Simulation summary

With PBEsol, we obtain for S substituting for As in In3P2As in Pmm2 (1 in 4) a calculated energy gap between occupied and unoccupied states of 0.000 eV.

Calculations on Ni5Ir5La2 in No. 47 with HSE06 yield a ΔEf of -0.4 eV/atom.

With HSE06, we obtain for Hf2Nb2TaTi3C8 in P1 (remark: doubtful: it includes the strain energy of another functional's geometry) a ΔEf of -0.9 eV/atom.

With HSE06, we obtain for a neutral silver-on-gallium antisite defect (Ag_Ga) in GaAgMg2Ba in No. 107 (25-atom cell, μi = μi(pure element)) (remark: doubtful: it includes the strain energy of another functional's geometry) a formation energy E_f of 0.4 eV.

Calculations on a (001)-oriented In2AuPd8 surface in No. 71 (12.0 Å thin film) with r²SCAN yield a work function Φ of 4.8 eV.

With MGGAC, we obtain for Pd3ErS4 in No. 223 a near-Fermi-level density of states (DOS, window half-width ≈ 0.4 eV) of 0.700 states/eV per atom, a spin polarization P close to the Fermi level of -69.61 % and a maximum local spin moment of 2.665 μ_B.

Calculations on the (100) surface of HfTiN2 in C2/m (13.9 Å film) with optB86b-vdW yield a calculated bandgap energy of 0.0 eV.

Calculations on SnAu3Ag in No. 15 with LDA yield a near-Fermi-level density of states (DOS, window half-width ≈ 0.2 eV) of 0.278 states/eV per atom.